First-principles data

Calculations on O interstitial in amorphous In-Zn-O (In:Zn = 1:3) (at a site where it rests at charge 0 as a peroxide ion, with O bonded to Zn at 1.95 Å, In at 2.21 Å, and O bonded to Zn at 1.95 Å, Zn at 2.06 Å) with r2SCAN (remark: a learned potential made the glass; not checked against measurements, and a related check on crystals missed; a single hole may be bound too weakly; one site in one model; includes a lasting rearrangement of the glass) yield an effective correlation energy U of -0.81 eV.
Calculations on Zn(C$_2$H$_5$)(hfac)* dissociation to Zn(C$_2$H$_5$)* + hfac* on the (0001) face of ruthenium (hfac: hexafluoroacetylacetonate) with r2SCAN+rVV10//rev-vdW-DF2 (remark: the same calculation in rev-vdW-DF2 missed its lab check; the saddle has no imaginary mode on a rigid slab) yield an activation barrier from the adsorbed reactant of 0.27 eV and an energy of the transition state relative to the gas-phase reactant of -3.41 eV.
Calculations on the reaction P-O + HCl → P-Cl + H-O of one molecule with one P-O bond in phosphosilicate glass (PSG) with P:Si = 1:8 (Si$_{32}$P$_4$O$_{74}$ model) (at one 1.58 Å bond picked for a low transition state, with the attacked P bonded to 4 O, and the leaving O to 1 P and 1 Si at an angle of 137° to the bond, at the transition state) with r2SCAN+rVV10 (remark: the glass is a bond-switching model; other bonds change too; the highest of 2 saddles) yield a Bader charge of the attacked P of 3.57 e, a Bader charge of the leaving O of -1.51 e, a Bader charge of the molecule's Cl of -0.61 e and a Bader charge of the transferred H of 0.67 e.
With transition-state theory on HSE06-D3(BJ)//r2SCAN+rVV10, we obtain for the reaction O-H* + Mo(PhEt)2 → O-Mo(PhEt)(PhEt·H)* (Mo(PhEt)2 = bis(ethylbenzene)molybdenum) at a full inhibitor layer of aniline (bound by aniline + OH* → C6H6N* + H2O; 4.5 per nm²), less one molecule per cell, on a-Al$_2$O$_3$ slab with 7.2 surface OH per nm² (1.11 nm² cell, gas at 10 Pa) (remark: not checked against measurements; from a constrained structure, not a true saddle; one patch of a glass that a learned potential made; the final products' energy is unknown; the slab has a lower form; with estimated vibrations) a log10 of the net rate per site in s⁻¹, ignoring competing reactions (150 °C) of -76.0, a log10 of the net rate per site in s⁻¹, ignoring competing reactions (250 °C) of -61.9 and a log10 of the net rate per site in s⁻¹, ignoring competing reactions (350 °C) of -52.3.
With PBE0-D3(BJ)//ωB97X-D3(BJ), we obtain for the gas-phase ion-pair formation e⁻ + SiMe3(SMe) → SiMe3⁺ + SMe⁻ + e⁻ (remark: not checked against measurements) a thermochemical threshold energy at 0 K of 8.28 eV.
With r2SCAN, we obtain for an O vacancy holding one H in amorphous InGaZnO4 of low density (4.75 g/cm³) (charge -1, with H bonded to Zn at 1.77 Å, In at 1.91 Å, and 2.80 Å from the nearest O) (remark: a learned potential made the glass; this method's wavenumbers just missed their lab check) a highest harmonic wavenumber of H of 1315 cm-1 and a Bader charge of H of -0.46 e.
With HSE06+rVV10 on r2SCAN+rVV10 geometries, we obtain for one lead atom on a suspended hexagonal BN single layer containing a double vacancy (where it lands, in a periodic sheet of 70 atoms) a highest filled level relative to the vacuum (on the atom's side) of -6.09 eV and a lowest empty level relative to the vacuum (on the atom's side) of -2.28 eV.
With DD-PBE0 on HSE06 geometries, we obtain for an oxygen–hafnium divacancy in HfSiO$_4$ (space group I4$_1$/amd, #141) (charge -3, spin 1/2, about Cs symmetry, nucleus: O with 1 Si at 1.60 Å and 1 Hf at 1.97 Å, 4.0 Å from the atom with the most spin) an isotropic ¹⁷O hyperfine coupling a of -2.47 MHz, an axial ¹⁷O hyperfine coupling b (A∥ = a + 2b) of -1.42 MHz, a quadrupole coupling eQVzz/h of ¹⁷O of -3.66 MHz and a net spin on the atom (in its Voronoi cell) of 0.017 electrons.
With r2SCAN, we obtain for substitutional silicon on the zirconium site in monoclinic ZrO$_2$ (space group P2$_1$/c, #14) (in its lowest form at each charge) (remark: the supercell may bias an open shell's anisotropy; not checked against measurements) a lowest principal value of the elastic dipole (positive if it expands the crystal) (charge -1, Fermi level at the valence band top) of -0.8 eV, a middle principal value of the elastic dipole (positive if it expands the crystal) (charge -1, Fermi level at the valence band top) of 4.9 eV and a highest principal value of the elastic dipole (positive if it expands the crystal) (charge -1, Fermi level at the valence band top) of 8.2 eV.
Calculations on the aqueous equilibrium [MoO(O2)2(OH)(H2O)]⁻ ⇌ [MoO2(O2)2]²⁻ + H2O + H⁺ (ligand, in any protonation state: peroxide) with ωB97M-V/SMD//B3LYP-D4 with 12 explicit outer waters (remark: this method missed its lab check; the method's mean absolute error on like measurements is 1.6 log units) yield a pKa at 25 °C of 7.8 and a standard Gibbs energy of reaction at 25 °C of 44.4 kJ/mol.
With harmonic transition-state theory on r2SCAN+rVV10//rev-vdW-DF2, we obtain for the surface reaction cyclo[CH$_2$CH$_2$CH$_2$CH$_2$CH$_2$CH$_2$CH$_2$CH](ads) → cyclo[CH$_2$CH$_2$CH$_2$CH$_2$CH$_2$CH$_2$CHCH](ads) + H(ads) on Ir(111) (remark: the same calculation in rev-vdW-DF2 missed its lab check on barriers) a log10 of the forward rate constant in s⁻¹ (200 °C) of 9.9, a log10 of the forward rate constant in s⁻¹ (300 °C) of 10.5, a log10 of the forward rate constant in s⁻¹ (400 °C) of 11.0 and a log10 of the backward rate constant in s⁻¹ (300 °C, per site at unit coverages) of 5.1.
Calculations on the formation of CH$_2$* and O* from adsorbed HCHO on (010)-oriented ScSi with Sc/Si surface termination (Miller indices for c < a < b) with harmonic transition-state theory on rev-vdW-DF2 (remark: this method missed its lab check on barriers; the program warned about an electronic state) yield a log10 of the backward rate constant in s⁻¹ (300 °C, per site at unit coverages) of -2.9.
With HSE06, we obtain for substitutional iridium on the gallium site in CuAu-I ordered InGaAs$_2$ (net spin 0 μB at charge +2 and 1 μB at charge +1) (remark: such energies were too low in their lab check) a vertical emission energy if radiative (electron capture at charge +2) of 0.43 eV and a vertical photoionization energy (hole release from charge +2) of 0.20 eV.
Calculations on Ti$_2$Ag (space group I4/mmm, #139) (r2SCAN structure) with r2SCAN + Boltzmann transport with a constant relaxation time (remark: this method missed its lab check on Hall coefficients for a constant mean free path) yield an ordinary weak-field Hall coefficient at 295 K (negative if electron-like) (field along a) of 2.38 ×10⁻¹⁰ m³/C, an ordinary weak-field Hall coefficient at 295 K (negative if electron-like) (field along c) of 2.41 ×10⁻¹⁰ m³/C and an ordinary weak-field Hall coefficient at 295 K (negative if electron-like) (averaged over directions) of 2.39 ×10⁻¹⁰ m³/C.
Calculations on a Zn atom (neighbours O at 1.98, 1.99, 2.04 and 2.07 Å; nearest metal Ga at 2.87 Å; 4.38 Å from the defect) at an O vacancy holding one H (charge 0; as H on metal; the missing O was bonded to 2 Ga and 2 Zn; nearest metals Ga at 1.8 Å, Ga at 1.8 Å, Zn at 2.3 Å, Zn at 2.3 Å and Zn at 3.5 Å) in amorphous GaZnO_x (Ga/Zn = 1/1) with HSE06 on r2SCAN geometries (remark: a learned potential made the glass; this form is never the stable one in HSE06) yield a net s spin on the atom (in its PAW sphere) of 0.003 electrons, a net p spin on the atom (in its PAW sphere) of 0.000 electrons and a net d spin on the atom (in its PAW sphere) of 0.001 electrons.
With RPBE-D3//r2SCAN+rVV10, we obtain for the H$_2$ + bare wurtzite ZnO(10$\bar{1}$0) system (coverage 0.75 per nm², intact) an adsorption energy (negative if bound) of -0.19 eV.